formula & symmetry & method & real part of the dielectric function at 633 nm & ε$_{2}$ at 633 nm \\
\hline
trigonal ordered Mg$_{0.5}$Zn$_{1.5}$IrGe & P3m1, trigonal & r2SCAN & 5.7 & 12 \\
LaAuSi3 & P2/m & r2SCAN & 6.2 & 22 \\
tetragonal strontium platinum gallium germanide (Sr$_{2}$Pt$_{3}$Ga$_{4}$Ge) & P$\bar{4}$m2, tetragonal & r2SCAN & -9.3 & 19 \\
orthorhombic intermetallic CaPtAl & Pnma, orthorhombic & r2SCAN & -6.3 & 13 \\